Sn3Si2C3 (P3m1)
functional: DFT (PBE)
density of electronic states g(E) within roughly 0.2 eV on either side of the Fermi level: 0.190 states/eV per atom

ZnPb2 (I4/mcm), on the lattice of ZnIn2
functional: DFT (PBE)
density of electronic states g(E) within roughly 0.2 eV on either side of the Fermi level: 0.406 states/eV per atom

calcium copper silicide CaCu2Si2 (I4/mmm), at 6 GPa
functional: DFT (PBEsol)
density of electronic states g(E) within roughly 0.2 eV on either side of the Fermi level: 0.291 states/eV per atom

lanthanum scandium titanium oxide La2ScTiO6 (P4/mmm)
functional: DFT (PBE)
remark: doubtful
density of electronic states g(E) within roughly 0.2 eV on either side of the Fermi level: 0.423 states/eV per atom
spin polarization ratio near the Fermi energy: 21.10 %
largest atomic spin magnetic moment: 0.263 μB

InB3N4 (P3m1)
functional: revPBE+D3(BJ)
density of electronic states g(E) within roughly 0.2 eV on either side of the Fermi level: 0.196 states/eV per atom

rhombohedral elemental bismuth (R-3m), -1.5% uniaxial strain along [1-100]
functional: DFT (PBEsol)
remark: doubtful
density of electronic states g(E) within roughly 0.2 eV on either side of the Fermi level: 0.078 states/eV per atom

Ti3PdSi4 (Pm), +2% biaxial strain in the (001) plane
functional: DFT-LDA
density of electronic states g(E) within roughly 0.2 eV on either side of the Fermi level: 0.682 states/eV per atom

intermetallic MoNb (P4/mmm)
functional: DFT-LDA
remark: doubtful
density of electronic states g(E) within roughly 0.2 eV on either side of the Fermi level: 0.620 states/eV per atom
Fermi velocity averaged over the Fermi surface: 7.598 10⁵ m/s

Hg6PAs (P-6m2), at 2 GPa
functional: revPBE
density of electronic states g(E) within roughly 0.2 eV on either side of the Fermi level: 0.454 states/eV per atom

strontium manganese cobalt oxide Sr2MnCoO6 (P4/mmm), -1.5% biaxial strain in the (110) plane
functional: DFT (PBE)
density of electronic states g(E) within roughly 0.2 eV on either side of the Fermi level: 0.589 states/eV per atom
spin polarization ratio near the Fermi energy: 5.04 %
largest atomic spin magnetic moment: 2.302 μB
total energy per atom referenced to zero strain: 4.921 meV/atom
half-trace of the in-plane stress tensor (compression negative): -4.849 GPa

intermetallic ZrTi (P-3m1)
functional: DFT (PBEsol)
density of electronic states g(E) within roughly 0.2 eV on either side of the Fermi level: 1.045 states/eV per atom
Fermi velocity averaged over the Fermi surface: 2.492 10⁵ m/s

intermetallic Pt2NiCu3 (Cm), -3% biaxial strain in the (001) plane
functional: DFT-LDA
remark: doubtful: the average over energy may be far from the value at the Fermi level itself, and can even change the other way
density of electronic states g(E) within roughly 0.2 eV on either side of the Fermi level: 0.696 states/eV per atom